gas-phase dissociative ionization e⁻ + Sc(SMe)3 → Sc(SMe)2⁺ + SMe + 2 e⁻
functional: ωB97M-V//ωB97X-D3(BJ)
remark: not checked against measurements
0 K thermochemical limit for the reaction: 9.77 eV

gas-phase ion-pair formation e⁻ + YCp2H → YCpH⁺ + Cp⁻ + e⁻
functional: B2GP-PLYP-D3(BJ)//ωB97X-D3(BJ)
remark: not checked against measurements
0 K thermochemical limit for the reaction: 8.34 eV

gas-phase ion-pair formation e⁻ + CoEt(CO)4 → CoEt(CO)3⁻ (rearranged) + CO⁺ + e⁻
functional: PBE0-D3(BJ)//ωB97X-D3(BJ)
remark: not checked against measurements; the double hybrid and the other functionals disagree
0 K thermochemical limit for the reaction: 13.63 eV

the gas-phase dissociative ionization e⁻ + W(vtms)(CO)4 → W(vtms)(CO)3⁺ + CO + 2 e⁻, vtms: vinyltrimethylsilane
functional: B2GP-PLYP-D3(BJ)//ωB97X-D3(BJ)
remark: not checked against measurements
0 K thermochemical limit for the reaction: 8.83 eV

gas-phase dissociative electron attachment e⁻ + LaH(OiPr)2 → LaH(OiPr) + OiPr⁻
functional: B2GP-PLYP-D3(BJ)//ωB97X-D3(BJ)
remark: not checked against measurements
0 K thermochemical limit for the reaction: 3.11 eV

gas-phase dissociative ionization e⁻ + NiMe2(tmeda) → NiMe(tmeda) + CH3⁺ + 2 e⁻, tmeda: tetramethylethylenediamine
functional: r2SCAN-D4//ωB97X-D3(BJ)
remark: not checked against measurements
0 K thermochemical limit for the reaction: 12.25 eV

gas-phase dissociative ionization e⁻ + MoCl2(NMe2) → MoCl2 + NMe2⁺ (rearranged) + 2 e⁻
functional: B2GP-PLYP-D3(BJ)//ωB97X-D3(BJ)
remark: not checked against measurements
0 K thermochemical limit for the reaction: 9.29 eV

gas-phase dissociative ionization e⁻ + Ru(vtms)(CO)4 → Ru(CO)4⁺ + SiMe3(vinyl) + 2 e⁻, vtms: vinyltrimethylsilane
functional: PBE0-D3(BJ)//ωB97X-D3(BJ)
remark: not checked against measurements
0 K thermochemical limit for the reaction: 8.76 eV

the gas-phase dissociative ionization e⁻ + TiCl3(dmae) → TiCl2(dmae)⁺ + Cl + 2 e⁻, dmae: 2-dimethylaminoethoxo
functional: PBE0-D3(BJ)//ωB97X-D3(BJ)
remark: not checked against measurements
0 K thermochemical limit for the reaction: 10.15 eV

gas-phase dissociative electron attachment e⁻ + PtHMe(cod) → PtMe(cod)⁻ (rearranged) + H, cod: 1,5-cyclooctadiene
functional: ωB97M-V//ωB97X-D3(BJ)
remark: not checked against measurements
0 K thermochemical limit for the reaction: 2.31 eV

the gas-phase dissociative ionization e⁻ + AsH(NEtMe)2 → AsH(NEtMe)⁺ + NEtMe + 2 e⁻
functional: PBE0-D3(BJ)//ωB97X-D3(BJ)
remark: not checked against measurements
0 K thermochemical limit for the reaction: 8.85 eV

gas-phase dissociative electron attachment e⁻ + Sn(NMe2)2 → Sn(NMe2) + NMe2⁻
functional: CCSD(T)//ωB97X-D3(BJ)
remark: not checked against measurements
0 K thermochemical limit for the reaction: 2.11 eV

the gas-phase dissociative electron attachment e⁻ + AlF3(py) → AlF2(py) + F⁻, py: pyridine
functional: CCSD(T)//ωB97X-D3(BJ)
remark: not checked against measurements
0 K thermochemical limit for the reaction: 3.86 eV

gas-phase ion-pair formation e⁻ + SnH(NMe2) → SnH⁻ + NMe2⁺ (rearranged) + e⁻
functional: ωB97M-V//ωB97X-D3(BJ)
remark: not checked against measurements
0 K thermochemical limit for the reaction: 7.32 eV

gas-phase dissociative ionization e⁻ + NbF4(OtBu) → NbF4 + OtBu⁺ (rearranged) + 2 e⁻
functional: r2SCAN-D4//ωB97X-D3(BJ)
remark: not checked against measurements
0 K thermochemical limit for the reaction: 10.06 eV

the gas-phase dissociative electron attachment e⁻ + CoCp(PMe3) → CoCp⁻ + PMe3
functional: PBE0-D3(BJ)//ωB97X-D3(BJ)
remark: not checked against measurements; a structure keeps a stray imaginary mode
0 K thermochemical limit for the reaction: 1.22 eV

the gas-phase dissociative ionization e⁻ + YEt2(NH2) → YEt2⁺ + NH2 + 2 e⁻
functional: B2GP-PLYP-D3(BJ)//ωB97X-D3(BJ)
remark: not checked against measurements
0 K thermochemical limit for the reaction: 9.40 eV

gas-phase ion-pair formation e⁻ + TeCl(NHtBu) → Te(NHtBu)⁺ + Cl⁻ + e⁻
functional: CCSD(T)//ωB97X-D3(BJ)
remark: not checked against measurements; a ground state's spin is unsure
0 K thermochemical limit for the reaction: 6.63 eV

the gas-phase dissociative ionization e⁻ + PMe2(NEtMe) → PMe(NEtMe) + CH3⁺ + 2 e⁻
functional: r2SCAN-D4//ωB97X-D3(BJ)
remark: not checked against measurements
0 K thermochemical limit for the reaction: 12.80 eV

gas-phase ion-pair formation e⁻ + SeMe(NHtBu) → Se(NHtBu)⁺ + CH3⁻ + e⁻
functional: ωB97M-V//ωB97X-D3(BJ)
remark: not checked against measurements
0 K thermochemical limit for the reaction: 9.98 eV

the gas-phase dissociative electron attachment e⁻ + WCp(CO) → W(CO) + Cp⁻
functional: CCSD(T)//ωB97X-D3(BJ)
remark: not checked against measurements; a ground state's spin is unsure
0 K thermochemical limit for the reaction: 2.81 eV

the gas-phase dissociative electron attachment e⁻ + Pt(OH)(Me-amd) → Pt(Me-amd) + OH⁻, Me-amd: N,N'-dimethylacetamidinato
functional: B2GP-PLYP-D3(BJ)//ωB97X-D3(BJ)
remark: not checked against measurements
0 K thermochemical limit for the reaction: 2.53 eV

gas-phase dissociative ionization e⁻ + SbCl3(NMe3) → SbCl2(NMe3) + Cl⁺ + 2 e⁻
functional: B2GP-PLYP-D3(BJ)//ωB97X-D3(BJ)
remark: not checked against measurements
0 K thermochemical limit for the reaction: 16.36 eV

the gas-phase dissociative ionization e⁻ + TiCl3(dmae) → TiCl3⁺ + dmae + 2 e⁻, dmae: 2-dimethylaminoethoxo
functional: B2GP-PLYP-D3(BJ)//ωB97X-D3(BJ)
remark: not checked against measurements
0 K thermochemical limit for the reaction: 13.55 eV

gas-phase dissociative ionization e⁻ + CoCp(NCMe) → Co(NCMe) + Cp⁺ + 2 e⁻, NCMe: acetonitrile
functional: ωB97M-V//ωB97X-D3(BJ)
remark: not checked against measurements; a ground state's spin is unsure; spin-contaminated
0 K thermochemical limit for the reaction: 12.08 eV

gas-phase dissociative ionization e⁻ + YPhCl2 → YCl2⁺ + Ph + 2 e⁻
functional: PBE0-D3(BJ)//ωB97X-D3(BJ)
remark: not checked against measurements
0 K thermochemical limit for the reaction: 9.90 eV

the gas-phase dissociative ionization e⁻ + TeH(hmds) → Te(hmds)⁺ + H + 2 e⁻, hmds: bis(trimethylsilyl)amido
functional: B2GP-PLYP-D3(BJ)//ωB97X-D3(BJ)
remark: not checked against measurements
0 K thermochemical limit for the reaction: 9.62 eV

the gas-phase dissociative electron attachment e⁻ + Zr(NMe2)3(SMe) → Zr(NMe2)2(SMe)⁻ + NMe2
functional: PBE0-D3(BJ)//ωB97X-D3(BJ)
remark: not checked against measurements; a ground state's spin is unsure
0 K thermochemical limit for the reaction: 3.55 eV

gas-phase ion-pair formation e⁻ + La(NHMe)3 → La(NHMe)2⁺ (rearranged) + NHMe⁻ + e⁻
functional: r2SCAN-D4//ωB97X-D3(BJ)
remark: not checked against measurements
0 K thermochemical limit for the reaction: 7.82 eV

gas-phase dissociative electron attachment e⁻ + HfH(NMe2)2 → Hf(NMe2)2⁻ + H
functional: r2SCAN-D4//ωB97X-D3(BJ)
remark: not checked against measurements
0 K thermochemical limit for the reaction: 3.08 eV

dissociative electron attachment to gas-phase YCl3(THF) yielding Cl and YCl2(THF)⁻ as a loosely bound ion–neutral complex, thf: tetrahydrofuran
functional: r2SCAN-D4//ωB97X-D3(BJ)
remark: not checked against measurements
0 K thermochemical limit for the reaction: 5.42 eV

gas-phase ion-pair formation e⁻ + La(NEtMe)2(OH) → La(NEtMe)2⁺ (rearranged) + OH⁻ + e⁻
functional: PBE0-D3(BJ)//ωB97X-D3(BJ)
remark: not checked against measurements
0 K thermochemical limit for the reaction: 7.92 eV